Within r2SCAN, HfRu2Si (space group Fm-3m, cubic) is found to have a dimensionless Fröhlich coupling strength for electrons of 0.324, a polaron binding energy E_pol (electron) of 12 meV, a polaron mass for electrons of 0.67 m₀, a Fröhlich electron-phonon coupling parameter for holes of 0.144, an Eb (hole polaron) of 5.4 meV and a hole polaron effective mass of 0.15 m₀.

Holes in the valence band of HgMgSe2 (space group Cm, monoclinic) was studied in r²SCAN + spin-orbit coupling (remark: The undoped crystal's own electrons and holes change the coefficient by 10 μV/K or more up to 10¹⁸ per cm³ at 900 K, and the second set's often at heavier doping and lower temperature too. Those values hang on the gap, and on giving electrons and holes the same relaxation time. r2SCAN usually makes a gap too narrow. HSE06 gives these bands a gap of 1.43 eV), where its Seebeck coefficient S at T = 900 K and doping concentration 1e+18 cm⁻³ equals 652 uV/K, its Seebeck coefficient S at T = 900 K and doping concentration 1e+19 cm⁻³ equals 500 uV/K, its Seebeck coefficient S at T = 900 K and doping concentration 1e+20 cm⁻³ equals 308 uV/K and its Seebeck coefficient S at T = 900 K and doping concentration 1e+21 cm⁻³ equals 144 uV/K.

Within r²SCAN+rVV10, BaIn(BF4)F2 (space group P1) is found to have a vibrational free energy at 50 K of 59 meV/atom, a vibrational free energy at 100 K of 54 meV/atom, a vibrational free energy at 200 K of 36 meV/atom, a vibrational free energy at 298 K of 10 meV/atom, a vibrational free energy at 600 K of -108 meV/atom and a vibrational free energy at 1000 K of -320 meV/atom.

AsPRu (space group Pmn21, orthorhombic) was studied in r²SCAN + spin-orbit coupling (remark: The undoped crystal's own electrons and holes change the coefficient by 10 μV/K or more up to 10¹⁸ per cm³ at 600 K and up to 10¹⁹ at 900 K, and the second set's often at heavier doping and lower temperature too. Those values hang on the gap, and on giving electrons and holes the same relaxation time. r2SCAN usually makes a gap too narrow. HSE06 gives these bands a gap of 0.98 eV), where its thermoelectric power of the undoped crystal parallel to the c axis at 300 K equals 738 uV/K, its thermoelectric power of the undoped crystal parallel to the c axis at 600 K equals 414 uV/K and its thermoelectric power of the undoped crystal parallel to the c axis at 900 K equals 283 uV/K.

Within r²SCAN and r²SCAN+rVV10, As3Rb2 (space group Fmmm, orthorhombic) is found to have an εs of 8.

BaAg2GeS4 (space group I222) was studied in r2SCAN (remark: signs depend on the cell's orientation), where its purely electronic Pockels coefficient r52 equals 1.17 pm/V, its purely electronic Pockels coefficient r41 equals 1.23 pm/V and its purely electronic Pockels coefficient r63 equals 1.05 pm/V.

Ba2ClCsS4Sn (space group I4/mcm, tetragonal) was studied in r²SCAN+rVV10, where its average phonon frequency of the Cs atoms equals 62 1/cm, its average phonon frequency of the Ba atoms equals 85 1/cm, its average phonon frequency of the Sn atoms equals 154 1/cm, its average phonon frequency of the S atoms equals 202 1/cm and its average phonon frequency of the Cl atoms equals 130 1/cm.

Within r2SCAN, OSeZn2 (space group I-42d, tetragonal) is found to have an electronic contribution to the dielectric constant of 6.06, an ionic dielectric constant ε_ion of 5.07, an optical index n of 2.46, a Δn of 0.049, a sub-gap reflectivity R of 0.178 and an αel of 9.84 Å³ per formula unit.

Conduction electrons in C2Cl2O4Pb2 (space group C2/m, monoclinic) was studied in HSE06 + spin-orbit coupling, where its Seebeck coefficient S at T = 300 K and doping concentration 1e+18 cm⁻³ equals -646 uV/K, its Seebeck coefficient S at T = 300 K and doping concentration 1e+19 cm⁻³ equals -449 uV/K, its Seebeck coefficient S at T = 300 K and doping concentration 1e+20 cm⁻³ equals -258 uV/K and its Seebeck coefficient S at T = 300 K and doping concentration 1e+21 cm⁻³ equals -99 uV/K.

Holes in the valence band of Ag5BiF8 (space group I-4m2, tetragonal) was studied in r²SCAN + spin-orbit coupling (remark: The holes are so heavy that they may hop rather than move in bands, which the calculation assumes), where its Seebeck coefficient S at T = 300 K and doping concentration 1e+18 cm⁻³ equals 787 uV/K, its Seebeck coefficient S at T = 300 K and doping concentration 1e+19 cm⁻³ equals 588 uV/K, its Seebeck coefficient S at T = 300 K and doping concentration 1e+20 cm⁻³ equals 390 uV/K and its Seebeck coefficient S at T = 300 K and doping concentration 1e+21 cm⁻³ equals 192 uV/K.

Within r2SCAN, GaInMg3O6 (space group R3m, rhombohedral) (remark: without LO-TO splitting) is found to have an ω_max(Γ) of 699 1/cm.

Within r2SCAN, GdScS3 (space group Pnma) is found to have a ΔE_hull of 0.0 meV/atom, a cohesive energy Ec of 5.67 eV atom⁻¹ and a density of 4.60 g cm⁻³.

Within r2SCAN, NdSb2 (neodymium diantimonide) (space group Cmce, orthorhombic) is found to have a Drude plasma energy of 3.9 eV, an rms electron speed at EF of 0.79 ×10⁶ m/s, a Fermi-level density of states g(EF) summed over spin of 0.28 per eV per atom, an electron-phonon coupling parameter λep of 0.34, a transport electron-phonon coupling constant of 0.57 and an energy below which phonons contribute 50% of the transport coupling constant λtr of 10 meV.

Cu2MnIn (space group Fm-3m) was studied in r2SCAN (remark: without LO-TO splitting), where its ω_max(Γ) equals 194 1/cm.

Electrons in Zr3TiS8 (space group R-3m) was studied in r²SCAN + spin-orbit coupling (remark: The undoped crystal's own electrons and holes change the coefficient by 10 μV/K or more up to 10¹⁸ per cm³ at 600 K and up to 10¹⁹ at 900 K, and the second set's often at heavier doping and lower temperature too. Those values hang on the gap, and on giving electrons and holes the same relaxation time. r2SCAN usually makes a gap too narrow. HSE06 gives these bands a gap of 1.28 eV), where its Seebeck coefficient S at T = 600 K and doping concentration 1e+18 cm⁻³ equals -628 uV/K, its Seebeck coefficient S at T = 600 K and doping concentration 1e+19 cm⁻³ equals -445 uV/K, its Seebeck coefficient S at T = 600 K and doping concentration 1e+20 cm⁻³ equals -264 uV/K and its Seebeck coefficient S at T = 600 K and doping concentration 1e+21 cm⁻³ equals -118 uV/K.

Within PBEsol on HSE06 bands + spin-orbit coupling, holes in CdZn7Se8 (space group F-43m) is found to have a charge-carrier drift mobility μ at a temperature of 300 K of 69 cm²/(V s), a 300 K thermoelectric weighted mobility (μW) of 78 cm²/(V s), a diffusion coefficient D at 300 K of 1.8 cm²/s, a transport lifetime τtr at 300 K of 28 fs, an acoustic-mode share of the electrical resistance to the nearest 5 per cent of 5 and a conductivity effective mass m*c at T = 300 K of 0.71 m₀.

Within r2SCAN, Ba(ClO3)2 (space group Fdd2) (remark: signs depend on the cell's orientation) is found to have a purely electronic Pockels coefficient r33 of -0.48 pm/V, a purely electronic Pockels coefficient r42 of 0.04 pm/V, a purely electronic Pockels coefficient r51 of -0.02 pm/V, a purely electronic Pockels coefficient r23 of 0.04 pm/V and a purely electronic Pockels coefficient r13 of -0.01 pm/V.

Within r²SCAN + spin-orbit coupling, CaGe2 (calcium digermanide) (space group P-3m1, trigonal) (remark: The undoped crystal's own electrons and holes change the coefficient by 10 μV/K or more up to 10²⁰ per cm³ at 300 K, up to 10²⁰ at 600 K and up to 10²⁰ at 900 K, and the second set's often at heavier doping and lower temperature too. Those values, of which some even have their sign reversed, hang on the overlap, and on giving electrons and holes the same relaxation time. r2SCAN can close a real gap. HSE06 gives these bands no gap) is found to have an intrinsic carrier conc. (T = 300 K) of 3.3e+20 per cm³, an intrinsic carrier conc. (T = 600 K) of 3.5e+20 per cm³ and an intrinsic carrier conc. (T = 900 K) of 4e+20 per cm³.

Within r2SCAN, CaCO3 (calcium carbonate) (space group P-1, triclinic) is found to have a calculated electronic band gap of 5.5 eV.

Within r2SCAN, Ca2NSbSr (space group P4/mmm, tetragonal) (at 300 K) is found to have a lattice thermal conductivity along the a axis within a single 100 nm grain of 3.7 W/m·K, a κL ∥ b (within one 100 nm grain) of 3.7 W/m·K and a c-axis κph within one 100 nm crystallite of 2.8 W/m·K.

Within r2SCAN, Ba7Ti(BO3)6 (space group R-3) (at 600 K) is found to have an a-axis lattice thermal conductivity of 0.78 W/m·K, a lattice thermal conductivity along the b axis of 0.78 W/m·K and a κL along c of 0.88 W/m·K.

Within HSE06, pyrite-type magnesium ditelluride (space group Pa-3, cubic) is found to have an electronic contribution to the dielectric constant of 8.44, an optical index n of 2.91, a Δn of 0.000, a sub-gap reflectivity R of 0.238 and an αel of 14.9 Å³ per formula unit.

Ag3F7Ti (space group R3m, rhombohedral) was studied in r2SCAN, where its refractive index n⊥ for polarisation normal to c equals 1.871 and its refractive index for light polarized along the c axis equals 1.828.

Within r²SCAN+rVV10, CrV2Se2S4 (space group Pc) (remark: without LO-TO splitting) is found to have an ω_max(Γ) of 420 1/cm.

Within HSE06, HgMgS2 (space group Pmc21, orthorhombic) is found to have an electronic contribution to the dielectric constant of 5.18, an optical index n of 2.28, a Δn of 0.052, a sub-gap reflectivity R of 0.152 and an αel of 13.5 Å³ per formula unit.

Conduction electrons in BiInS3 (space group P21/m, monoclinic) was studied in r²SCAN + spin-orbit coupling (remark: The undoped crystal's own electrons and holes change the coefficient by 10 μV/K or more up to 10¹⁸ per cm³ at 900 K, and the second set's often at heavier doping and lower temperature too. Those values hang on the gap, and on giving electrons and holes the same relaxation time. r2SCAN usually makes a gap too narrow. HSE06 gives these bands a gap of 1.39 eV), where its Seebeck coefficient S at T = 300 K and doping concentration 1e+18 cm⁻³ equals -406 uV/K, its Seebeck coefficient S at T = 300 K and doping concentration 1e+19 cm⁻³ equals -217 uV/K, its Seebeck coefficient S at T = 300 K and doping concentration 1e+20 cm⁻³ equals -81 uV/K and its Seebeck coefficient S at T = 300 K and doping concentration 1e+21 cm⁻³ equals -18 uV/K.

Within r2SCAN, Cu2CoSnS4 (space group I-42m) (at 600 K) is found to have a force from third-order IFCs as % of that from second-order IFCs at classical thermal displacements of 30, a four-phonon share of heat-carrying phonon scattering in per cent of 26 and a percentage contribution of tunneling to thermal conductivity of 4.

Within r2SCAN, Al5C3N (space group P63/mmc, hexagonal) is found to have a mean on-site force constant Φii of Al of 267 N/m, a mean on-site force constant Φii of C of 302 N/m and a mean on-site force constant Φii of N of 308 N/m.

Within r²SCAN+rVV10 and HSE06, Cs4Fe2S5 (space group P-1, triclinic) is found to have an electronic contribution to the dielectric constant of 4.05, an ionic dielectric constant ε_ion of 4.17, an optical index n of 2.01, a Δn of 0.281, a sub-gap reflectivity R of 0.113 and an αel of 41.4 Å³ per formula unit.

Within r2SCAN, Sr2GaGeN (space group P21/m) is found to have an εs of 21.

NiO9S3 (space group Cc, monoclinic) was studied in r²SCAN+U and HSE06, where its largest longitudinal component of the piezoelectric stress tensor in any direction equals 0.18 C/m2, its maximum longitudinal piezoelectric coefficient d33* equals 6.1 pC/N, its maximum shear piezoelectric response d_shear equals 11.4 pC/N, its longitudinal g_max equals 127 mV m/N, its highest thickness coupling coefficient k_t² equals 1.6 % and its highest electromechanical coupling k² in the thickness-shear mode equals 2.6 %.

Within r²SCAN + spin-orbit coupling, holes in the valence band of ilmenite lithium niobate is found to have a Seebeck coefficient S at T = 600 K and doping concentration 1e+18 cm⁻³ of 829 uV/K, a Seebeck coefficient S at T = 600 K and doping concentration 1e+19 cm⁻³ of 630 uV/K, a Seebeck coefficient S at T = 600 K and doping concentration 1e+20 cm⁻³ of 432 uV/K and a Seebeck coefficient S at T = 600 K and doping concentration 1e+21 cm⁻³ of 236 uV/K.